Computed values

Cs3InCl6 in R-3 | vdW-DF3-opt1 | mean atomic volume 34.7 Å3/atom
Ge7Si3 in R3m, (11-20) biaxial strain, ε_∥ = +2.4%, ε_⊥ = 0 | PBEsol | energy difference ΔE with respect to the unstrained lattice 14.16 meV per atom | average of the two in-plane principal stresses (tension taken as positive) 4.095 GPa